Q: What does r2SCAN on HSE06 geometries give for Mn_Hf in monoclinic HfO₂ (P2₁/c) (charge +2, spin 5/2, about C1 symmetry, nucleus: O with 3 Hf at 2.14 to 2.20 Å, 2.92 Å from the atom with the most spin)?
A: The quadrupole coupling eQVzz/h of ¹⁷O is -10.8 MHz and the net spin on the atom (in its Voronoi cell) is 0.680 electrons.

Task: estimate the r2SCAN on HSE06 geometries result for the N_O-Hᵢ complex in corundum (Al₂O₃) (charge -1, spin 1/2, about C1 symmetry, nucleus: O with 4 Al at 1.83 to 2.00 Å and 1 H at 2.02 Å, 2.02 Å from the atom with the most spin) (remark: this charge is never the stable one).
Answer: quadrupole coupling eQVzz/h of ¹⁷O 1.84 MHz and net spin on the atom (in its Voronoi cell) 0.056 electrons

Task: estimate the r2SCAN on HSE06 geometries result for Ge on Si's site next to a vacancy of O in α-quartz SiO2 (P3221) (charge -1, spin 1/2, about C1 symmetry, nucleus: O with 2 Si at 1.60 to 1.65 Å, 3.67 Å from the atom with the most spin) (remark: a lower, rearranged state exists).
Answer: quadrupole coupling eQVzz/h of ¹⁷O -4.97 MHz and net spin on the atom (in its Voronoi cell) 0.024 electrons